Computed values

1. Ga2Hf2Ti (#127), Li on the Ga site, 1 in 12: PBEsol+DMFT largest lasting moment of a d shell in the paramagnet 0.701 μB, largest instantaneous moment of a d shell 1.731 μB
2. AlMn, (100) film, about 8 Å thick (on the ordered crystal's own axes), with Sn for the outermost Al: PBEsol+DMFT largest lasting moment of a d shell in the paramagnet 2.820 μB, largest instantaneous moment of a d shell 3.144 μB
3. Mg13Mn (C2/m), (010) surface, 8.7 Å film: PBEsol+DMFT (remark: not the ground state) largest lasting moment of a d shell in the paramagnet 3.357 μB, largest instantaneous moment of a d shell 3.470 μB
4. Co5Ta (1 0 0) surface (#65), 5.3 Å film: PBEsol+DMFT largest lasting moment of a d shell in the paramagnet 1.408 μB, largest instantaneous moment of a d shell 1.797 μB, mass enhancement of the quasiparticles 3.453
5. Ba2LaO6Ru (#2), Na on the Ba site, 1 in 6: PBEsol+DMFT (remark: not the ground state) largest lasting moment of a d shell in the paramagnet 2.295 μB, largest instantaneous moment of a d shell 2.637 μB
6. elpasolite-type K2LiFeF6 (Fm-3m), Cl substituting for F, 1 in 24: PBEsol+DMFT largest lasting moment of a d shell in the paramagnet 4.809 μB, largest instantaneous moment of a d shell 4.827 μB
7. Ag2CoCu (#156): PBEsol+DMFT largest lasting moment of a d shell in the paramagnet 1.657 μB, largest instantaneous moment of a d shell 1.881 μB
8. CoPt3 (Pm-3m), Ta substituting for Pt, 1 in 24: PBEsol+DMFT largest lasting moment of a d shell in the paramagnet 1.726 μB, largest instantaneous moment of a d shell 1.949 μB
9. HfPRh (#157): PBEsol+DMFT largest lasting moment of a d shell in the paramagnet 0.063 μB, largest instantaneous moment of a d shell 1.195 μB
10. MnIr2Ga (Fm-3m), Cu substituting for Mn, 1 in 8: PBEsol+DMFT largest lasting moment of a d shell in the paramagnet 3.739 μB, largest instantaneous moment of a d shell 3.875 μB
11. BaCo4P4Y (#123): PBEsol+DMFT largest lasting moment of a d shell in the paramagnet 0.240 μB, largest instantaneous moment of a d shell 1.386 μB, mass enhancement of the quasiparticles 1.401
12. Fe4Ni5Pt3 (#38), neutral vacancy on the Pt sublattice (next to 6 Fe and 6 Ni), 24-atom cell: PBEsol+DMFT largest lasting moment of a d shell in the paramagnet 2.667 μB, largest instantaneous moment of a d shell 2.859 μB
13. Cs2Ni3S4 (#194), As on the S site (site 1 of 2), 1 in 16: PBEsol+DMFT largest lasting moment of a d shell in the paramagnet 0.256 μB, largest instantaneous moment of a d shell 0.998 μB
14. Ag2F8Rh (0 0 1) surface (#12), 8.7 Å film: PBEsol+DMFT largest lasting moment of a d shell in the paramagnet 0.889 μB, largest instantaneous moment of a d shell 1.383 μB
15. MnBiS2Cl (Pnma), neutral Bi-on-Mn antisite, 40-atom cell: PBEsol+DMFT (remark: not the ground state) largest lasting moment of a d shell in the paramagnet 4.819 μB, largest instantaneous moment of a d shell 4.838 μB
16. half-Heusler MgNiSb (F-43m), In substituting for Mg, 1 in 8: PBEsol+DMFT largest lasting moment of a d shell in the paramagnet 0.046 μB, largest instantaneous moment of a d shell 0.913 μB
17. Ti4SnTe8 (F-43m), (001) surface, 16.9 Å film: PBEsol+DMFT largest lasting moment of a d shell in the paramagnet 0.490 μB, largest instantaneous moment of a d shell 1.660 μB, mass enhancement of the quasiparticles 1.453
18. AlB4Ti3 (#47): PBEsol+DMFT largest lasting moment of a d shell in the paramagnet 0.112 μB, largest instantaneous moment of a d shell 1.589 μB
19. Co2HfSi2 (#139), Ge on the Co site, 1 in 10: PBEsol+DMFT largest lasting moment of a d shell in the paramagnet 0.158 μB, largest instantaneous moment of a d shell 1.347 μB
20. L10 NiPt: PBEsol+DMFT largest lasting moment of a d shell in the paramagnet 0.301 μB, largest instantaneous moment of a d shell 1.061 μB
21. NiSe (#164), sheet, 4 layers: PBEsol+DMFT largest lasting moment of a d shell in the paramagnet 0.113 μB, largest instantaneous moment of a d shell 1.077 μB, mass enhancement of the quasiparticles 1.341
22. Ni4Zn (R-3m), neutral Ni vacancy (next to 12 Ni), 35-atom cell: PBEsol+DMFT largest lasting moment of a d shell in the paramagnet 0.362 μB, largest instantaneous moment of a d shell 1.044 μB
23. Fe3MnSi8 (#123), As on the Si site (site 1 of 4), 12.5% As: PBEsol+DMFT largest lasting moment of a d shell in the paramagnet 0.336 μB, largest instantaneous moment of a d shell 1.810 μB
24. S5TeTi3 (#156): PBEsol+DMFT largest lasting moment of a d shell in the paramagnet 0.057 μB, largest instantaneous moment of a d shell 1.526 μB